When a sheet of Ge2SSe (Pmc2_1, No. 26) (number of layers: 1) is calculated with LAK, the electron affinity (EA) is 3.04 eV.